First-principles data

With DFT-HSE06, we obtain for Rb3AsSe3 in P2_13, No. 198 a computed least direct gap of 2.99 eV.
In experiments on LaRhO3 (Pnma), the band gap is 1.35 eV. In experiments on LaRhO3 (perovskite, Pnma), the density is 7.866 g/cm³ (from unit-cell volume). Calculations on LaRhO3 in R-3c, No. 167 (non-spin-polarized) with DFT-HSE06 yield a computed least direct gap of 2.27 eV and a density of 7.87 g/cm³.
With DFT-HSE06, we obtain for LiZnGaSi3S3 in Pmc2_1, No. 26 a computed least direct gap of 1.13 eV.
Calculations on Ga2Nb11O18 in P-1, No. 2 with DFT-HSE06 yield a computed least direct gap of 0.62 eV.
Calculations on SrSnTe2 in P-3m1, No. 164 with r2SCANh yield a computed least direct gap of 1.10 eV, a computed band gap with spin-orbit coupling of 0.90 eV, a density of 5.47 g/cm³ and an energy above competing phases of 31 meV/atom.
Calculations on CuVMo3S8 in Pnnm, No. 58 with DFT-HSE06 yield a computed least direct gap of 1.34 eV.
Calculations on GaAlSe3 in Cmc2_1, No. 36 with DFT-HSE06 yield a computed least direct gap of 2.74 eV.
With HSE06+D3, we obtain for WBS3 in R3m, No. 160 a computed least direct gap of 2.68 eV, a computed band gap with spin-orbit coupling of 1.53 eV, a density of 6.30 g/cm³ and an energy above competing phases of 15 meV/atom.
With r2SCANh, we obtain for Ag3SBr in C2, No. 5 (non-spin-polarized) a computed least direct gap of 1.66 eV and a density of 6.55 g/cm³.
With DFT-HSE06, we obtain for Mg2Sc2O5 in R-3m, No. 166 a computed least direct gap of 6.13 eV.
Calculations on Ba3SrC6 in P-1 with DFT-HSE06 yield a computed least direct gap of 1.00 eV and a computed band gap with spin-orbit coupling of 0.99 eV.
Calculations on CuInI4 in I-4 with DFT-HSE06 yield a computed least direct gap of 2.78 eV, a computed band gap with spin-orbit coupling of 2.55 eV, a density of 4.40 g/cm³ and an energy above competing phases of -28 meV/atom.